First-principles data

Formula  Space group  Theory  Result
PtMgSrGe₂  I4̄m2  WC  electronic DOS in a window of about ±0.2 eV centered on the Fermi energy 0.345 states/eV per atom
IrTiGe  P6̄m2  r2SCAN+rVV10  electronic DOS in a window of about ±0.2 eV centered on the Fermi energy 0.643 states/eV per atom; mean Fermi velocity ⟨vF⟩ 4.383 10⁵ m/s